Calculations on the elementary step HfH(NH2)Cl2* → HfH(NH2)Cl* + Cl* at the Hf/N-terminated (100) surface of HfN with harmonic transition-state theory on r²SCAN+rVV10//rev-vdW-DF2 (remark: the same calculation in rev-vdW-DF2 missed its lab check on barriers) yield a log10 of the forward rate coefficient in s⁻¹ at 200 °C of 3.2, a log10 of the forward rate coefficient in s⁻¹ at 300 °C of 4.9, a log10 of the forward rate coefficient in s⁻¹ at 400 °C of 6.1 and a log10 of the reverse reaction rate per site in s⁻¹ at unit coverages and 300 °C of 9.8.
With r²SCAN with a full core hole, we obtain for an O atom (neighbours Zn at 2.01 Å (which has 4 O), In at 2.14 Å (5 O), In at 2.14 Å (5 O), In at 2.37 Å (5 O)) in amorphous In-Ga-Zn-O (In:Ga:Zn = 2:1:3) (defect-free quenched configuration #2, spectral broadening 1 eV, measured ZnO peak used as the energy calibration standard) (remark: such values missed their lab check; a learned potential made the glass) an E_onset (O K-edge, σ = 0.25 Mb) of 531.63 eV, an absorption-weighted mean photon energy ⟨E⟩ at the O K edge from 528 to 548 eV of 538.00 eV, an energy of the 1st of 3 peaks in the oxygen K-edge X-ray absorption spectrum of 533.0 eV, an energy position of oxygen K-edge XANES peak 2 of 3 of 536.9 eV and an energy position of peak 3 of 3 in the O K-edge absorption spectrum of 538.8 eV.
Calculations on vacancy-assisted Be migration in iridium monosilicide (IrSi) (Pnma) (at a Si lattice site with a paired Si vacancy, cell axes ordered b < a < c) with r²SCAN yield a QTAIM (Bader) net atomic charge of Be at the saddle point of 1.58 e, a magnetic moment of Be at the transition state of 0 μB, a defect relaxation volume in the saddle-point configuration of -5.7 Å3, a shortest Be–Si separation in the transition-state geometry of 2.30 Å and a shortest Be–Ir separation in the transition-state geometry of 2.33 Å.
With LAK on r²SCAN geometries, we obtain for a Ga atom (bonded to 5 O; 3.90 Å from the defect) at an O vacancy (charge +2; the missing O was bonded to 3 Ga; nearest metals Ga at 2.7 Å, Ga at 2.7 Å, Ga at 3.3 Å, Zn at 3.3 Å and Ga at 3.3 Å) in Ga-Zn-O in the amorphous phase (Ga:Zn at. ratio 2:1) (remark: such values missed their lab check; a learned potential made the glass) a quadrupole interaction constant C_Q of the ⁷¹Ga nucleus of 4.7 MHz.
Calculations on a Hf dopant on an In site paired with a Li dopant on a Zn site in IGZO (InGaZnO4) (P2/m) (Ga and Zn ordered in rows, charge +1, spin 1/2, on the In site with 6 O at a mean 2.19 Å, about C1 symmetry, nucleus: Ga with 5 O at 1.86 to 2.11 Å, 1.97 Å from the atom with the most spin, the lower in isotropic coupling's size of 2 such) with PBEsol on HSE06 geometries yield a ⁶⁹Ga quadrupole coupling constant of 15.2 MHz and a net spin within the atom's Voronoi cell of -0.006 electrons.
With r²SCAN+rVV10, we obtain for the etch step (*Ge)2GeCl2 + HCl(g) → (*Ge)GeCl3 + *GeH (HCl breaking the Ge-Ge back bond; once the site has reacted with 1 HCl) on H-terminated Ge(111) (one H per surface Ge atom) (1.25 nm² supercell) a Ge-Cl distance at the transition state (a bond that the reaction forms) of 2.56 Å, a Ge-H distance at the transition state (a bond that the reaction forms) of 1.83 Å, a scissile Cl–H bond length in the transition structure of 1.56 Å, a scissile Ge–Ge bond length in the transition-state geometry of 3.04 Å and a lower limit of the transition-state imaginary vibrational frequency of 775 cm⁻¹.
With r²SCAN, we obtain for Si-site As at the Si-core 90° partial (Shockley type, basal plane) in silicon carbide (SiC) (P63mc) (4H polytype, Burgers vector 1/3⟨1-100⟩, line along ⟨11-20⟩, glide plane (0001), core structure: glide set, with the double-period reconstruction, one defect per 12.3 Å of line) (remark: this method missed its lab check in Si) an Eb to the dislocation (q = +1, Eb > 0 attractive) of 0.95 eV.
Calculations on the reaction Ti(CH3)2Cp2* → Ti(cyclo[CCHCHCHCH])(CH3)2(Cp)* + H* on N/Ti-terminated TiN(100) with harmonic transition-state theory on rev-vdW-DF2 (remark: this method missed its lab check on barriers) yield a log10 of the forward rate coefficient in s⁻¹ at 200 °C of 1.4, a log10 of the forward rate coefficient in s⁻¹ at 300 °C of 3.2, a log10 of the forward rate coefficient in s⁻¹ at 400 °C of 4.5, a log10 of the reverse reaction rate per site in s⁻¹ at unit coverages and 300 °C of 6.7 and a common logarithm of the reaction probability per molecule striking the surface from the gas at 300 °C of -6.8.
With r²SCAN, we obtain for an O atom (bonded to 2 Ga and 2 Zn at 1.84 to 2.11 Å) in Ga-Zn-O in the amorphous phase (Ga:Zn at. ratio 5:1) (quenched, defect-free, sample ID 8) (remark: such values missed their lab check; a learned potential made the glass) a ¹⁷O quadrupole coupling C_Q (eQV_zz/h) of 2.49 MHz and a quadrupolar asymmetry of 0.63.
With r²SCAN+rVV10, we obtain for an F atom (bonded to Mo, and to Hf of the surface; one of 2 alike) of intact adsorbed MoF6 on aminated (001)-oriented monoclinic HfO2 with surface densities of 3.8 nm⁻² for bridging NH2 and 3.8 nm⁻² for bridging OH (coverage 0.95 × 10¹⁴ cm⁻²) (remark: the surface is metastable, as it has a lower form; at best metastable, as a reacted form is lower) an interatomic distance between bonded F and Mo atoms of 2.09 Å, an adsorbate–surface F–Hf bond length of 2.17 Å and a z coordinate relative to the highest non-hydrogen atom of the slab without adsorbate of 0.7 Å.
With PBEsol on r²SCAN geometries, we obtain for Na on Ta's site in Ta2N (P-31m) (rich limits set by the pure elements or spontaneous vacancies, ignoring other compounds) (remark: not checked against measurements) a solution energy of Na under Ta-rich conditions, relative to bulk Na of 2.58 eV and a solution energy of Na under N-rich conditions, relative to bulk Na of 0.99 eV.
With r²SCAN, we obtain for SnO2 (P42/mnm) (rutile-type structure, in shear on (010) along [001], other stresses relaxed) a Sn-O bond length (most elongated bond of this type) under a shear strain of 0% of 2.060 Å, a Sn-O bond length (most elongated bond of this type) under a shear strain of 1.4% of 2.061 Å, a Sn-O bond length (most elongated bond of this type) under a shear strain of 3.5% of 2.062 Å, a Sn-O bond length (most elongated bond of this type) under a shear strain of 7% of 2.066 Å, a Sn-O bond length (most elongated bond of this type) under a shear strain of 10.5% of 2.073 Å and a Sn-O bond length (most elongated bond of this type) under a shear strain of 14% of 2.083 Å.
Calculations on the reaction RuCp2(g) + 45/4 O2(g) → Ru(s) + 10 CO2(g) + 5/2 H2(g) + 5/2 H2O(g) with RPBE//rev-vdW-DF2 (remark: this method missed its lab check, putting depositions too far uphill) yield a reaction energy (electronic) of -45.90 eV, a thermodynamic driving force as ΔG of reaction at 200 °C, each gas at 1 bar of -47.44 eV, a thermodynamic driving force as ΔG of reaction at 300 °C, each gas at 1 bar of -47.75 eV and a thermodynamic driving force as ΔG of reaction at 400 °C, each gas at 1 bar of -48.07 eV.
Calculations on cleavage fracture on (0001) planes in magnesium (Mg) (P63/mmc) (interlayer spacing 2.57 Å at the cleavage plane) with r²SCAN yield an unrelaxed E_sep (opening δ = 0.15 Å) of 0.030 J m⁻², an unrelaxed E_sep (opening δ = 0.3 Å) of 0.104 J m⁻², an unrelaxed E_sep (opening δ = 0.45 Å) of 0.205 J m⁻², an unrelaxed E_sep (opening δ = 0.6 Å) of 0.318 J m⁻², an unrelaxed E_sep (opening δ = 0.64 Å) of 0.349 J m⁻² and an unrelaxed E_sep (opening δ = 0.8 Å) of 0.472 J m⁻².
Calculations on a surface Pd atom (bonded to 9 Pd, and to O of the adsorbate; level with the adsorbate-free surface's top heavy atom) beside intact adsorbed acetylacetone (enol) on bare Pd(111) (coverage 0.95 per nm²) with r²SCAN on r²SCAN+rVV10 geometries yield an atoms-in-molecules (AIM) charge on Pd in the ground state of 0.14 e and a Q_Bader of Pd (final state, incl. core-hole charge) of 0.28 e.
With optB88-vdW//rev-vdW-DF2, we obtain for the reaction AlH(iPr-amd)* → AlH* + iPr-amd* on Co(0001) (iPr-amd: N,N'-diisopropylacetamidinate) (remark: the same calculation in rev-vdW-DF2 missed its lab check) an energy barrier for the surface reaction from the adsorbed initial state of 0.57 eV.
Calculations on a Zn atom (neighbours O at 1.90, 1.95 and 2.06 Å; H at 1.66 Å; nearest metal Zn at 2.92 Å; 1.66 Å from the defect) at interstitial H (charge -1; as H on metal; nearest metals Zn at 1.7 Å, Ga at 1.7 Å, Zn at 2.7 Å, Zn at 3.0 Å and Zn at 3.1 Å) in Ga-Zn-O in the amorphous phase (Ga:Zn at. ratio 1:2) with HSE06 on r²SCAN geometries (remark: such values missed their lab check; a learned potential made the glass; usually not the lowest form at this charge; the sign means little, as η is near 1) yield a QCC C_Q for Zn-67 of 16.5 MHz and a quadrupolar asymmetry of 0.98.
With r²SCAN+rVV10 with HSE06 band edges, we obtain for Sr on Bi's site in BiSbTe3 (P2/m) (an ordered alloy, in the growth that favours it most, with chemical potentials relative to the elements of -4.04 eV for Sr and -0.67 eV for Bi) (remark: an unsure finite-size correction; not checked against measurements) a formation energy in the -1 charge state with the Fermi level at the valence band maximum of 0.72 eV and a formation energy with the Fermi level at midgap of 0.42 eV.
With ωB97X-D3(BJ), we obtain for the gas-phase oxidative addition Rh(MeCp) + PH3 → RhH(MeCp)(PH2) a product P-H distance for the bond that was broken of 2.35 Å, a Mayer's bond order for the ruptured phosphorus-hydrogen bond in the reaction product of 0.11, a length of the newly formed Rh–P bond in the product of 2.14 Å, a BO_Mayer(Rh–P) of the new bond in the product of 1.31, a length of the newly formed Rh–H bond in the product of 1.57 Å and a BO_Mayer(Rh–H) of the new bond in the product of 0.82.
With r²SCAN, we obtain for an O atom (bonded to 3 In; 3.23 Å from the defect) at an O vacancy holding two H (charge 0; as two H on metals; the missing O was bonded to 3 In; nearest metals In at 1.8 Å, In at 2.2 Å, In at 2.3 Å, In at 3.1 Å and In at 3.3 Å) in In-Zn-O in the amorphous phase (In:Zn at. ratio 5:1) (remark: such values missed their lab check; a learned potential made the glass; includes a lasting rearrangement of the glass) a ¹⁷O quadrupole coupling C_Q (eQV_zz/h) of 3.09 MHz and a quadrupolar asymmetry of 0.77.
Calculations on an O atom (bonded to 2 In and 1 Ga at 1.84 to 2.32 Å) in amorphous In-Ga-Zn-O (In:Ga:Zn = 1:2:1) (quenched, defect-free, sample ID 6) with r²SCAN (remark: such values missed their lab check; a learned potential made the glass) yield a ¹⁷O quadrupole coupling C_Q (eQV_zz/h) of 5.17 MHz and a quadrupolar asymmetry of 0.30.
Calculations on an O atom (bonded to 2 In, 1 Ga and 1 Zn; 2.49 Å from the defect) at interstitial H (charge -1; as H on metal; nearest metals Ga at 1.9 Å, Ga at 2.0 Å, In at 2.0 Å, Zn at 2.6 Å and In at 3.3 Å) in amorphous In-Ga-Zn-O (In:Ga:Zn = 2:3:1) with r²SCAN (remark: such values missed their lab check; a learned potential made the glass; usually not the lowest form at this charge; the sign means little, as η is near 1) yield a ¹⁷O quadrupole coupling C_Q (eQV_zz/h) of -2.23 MHz and a quadrupolar asymmetry of 0.99.
Calculations on a 5-atom Pd cluster on bare TiC(100) (unreacted with the surface) with PBEsol (remark: the same calculation in r2SCAN+rVV10 missed its lab check) yield an E_upright/heaped − E_flat of 0.07 eV.
Calculations on the etch step Cl(g) → Cl (on its neighbour Si), with the surface's Si-Si parted (the first reaction of Cl• near the Si-Si back bond of (*Si)2(*SiH)SiCl) on Si(100)-(2×1):H with one H on each dimer atom (surface unit cell of 1.18 nm²) with r²SCAN+rVV10 (remark: this method missed its lab check on barriers; a barrierless path may exist; another bond may react more easily; its electronic state is in doubt; semilocal DFT tends to lower or remove radicals' barriers; the etchant has already bound at the start; the path was followed in a higher electronic state; the saddle may be that of another motion; without the halogen atom's spin-orbit coupling) yield an ETS relative to the separated reactants of -1.48 eV.